r²SCAN gives Mg<sub>Si</sub>-P<sub>Si</sub> in low quartz (silicon dioxide) (charge -1, atom: O with 1 P at 1.47 Å and 1 Mg at 1.97 Å, 1.5 Å from the defect) a net Bader charge on O in the ground state of -1.51 e and a defect-induced change in the Bader charge on oxygen of 0.11 e.